{"compound": "Q³ α-cristobalite SiO2(101) surface (4.9 SiOH nm⁻²)", "system": "band of the rock of CH3 bonded to C (mixed with the C-C stretch of CH3 bonded to C; the 3rd highest in wavenumber of 3 such; 2 modes per cell) at the reacting site after the step O-SiMe3* + AlMe2(OiPr) → O-AlMe(OiPr)* + SiMe4 (earlier: SiMe3(NMe2) binds at O-H and loses NMe2 as HNMe2), A_cell = 1.6 nm²", "method": "r2SCAN+rVV10", "remark": "not checked against measurements; the product may have lower forms", "IR band intensity per simulation cell (electric field along the surface normal) [km/mol]": 0.2}